Calculated properties

C26H12Se8 (P-1) | r2SCAN+D3(BJ) | formation energy from the elements: 0.18 eV atom⁻¹
Y₃PtAg₂ (P4/mmm, tetragonal) | MACE-MPA-0 (machine-learned potential) | elastic stiffness c44: 30.81 GPa | Hill-averaged Poisson ratio: 0.316 | longitudinal sound speed in the polycrystalline material: 3.742 km s⁻¹ | polycrystalline shear wave velocity: 1.941 km s⁻¹ | ΘD (elastic): 226.3 K
VAu3 (Pm-3m) | DFT-PBEsol | compression modulus: 162 GPa
Ga₄BP₅ (R3m, rhombohedral) | PBEsol+D3 | CBM effective mass: 0.24 m0
K₂PdF₃Br (Amm2, orthorhombic) | DFT-PBEsol | lattice constant a: 3.652 Å | b-axis lattice constant: 9.885 Å | cell parameter along the c axis: 7.736 Å | crystallographic density Dx: 3.824 g/cc | average nearest-neighbour interatomic distance: 2.238 Å
Mg3LuSc2N3O3 (C2/m) | HLE17 | hole conductivity effective mass (directional harmonic mean): 0.399 m0
Co4Pd (I4/mmm), -1.5% biaxial strain in the (100) plane | PET-OMat-S (machine-learned potential) | elastic strain energy: 5.463 meV/atom | direction-averaged in-plane stress σip (positive for tension): -4.971 GPa
Sc₃Pb₇ (Cmmm, orthorhombic) | DFT (r2SCAN) | DOS within ~0.2 eV of EF: 0.513 states/eV per atom | G_Hill: 18.90 GPa | aggregate Young's modulus Y (VRH): 51.08 GPa | Hill-averaged Poisson ratio: 0.351 | longitudinal sound speed in the polycrystalline material: 2.883 km s⁻¹ | polycrystalline shear wave velocity: 1.380 km s⁻¹
Bi₃SbS₃ (P2₁/m, monoclinic), +2% (100) biaxial strain, out-of-plane dimension fixed | DFT (LDA) | hole conductivity effective mass (directional harmonic mean): 0.443 m0
MgHf₂Ni₄Al (P3̄1m, trigonal) | DFT-PBEsol | formation energy from the elements: -0.48 eV atom⁻¹
Co₂Pt₂PdNi (P4mm, tetragonal), +0.75% (001) biaxial strain | mBEEF | magnetization M: 1.02 Bohr magnetons per atom
Zr₅CdPb₃ (P6₃/mcm, hexagonal) | WC | DOS within ~0.4 eV of EF: 0.789 states/eV per atom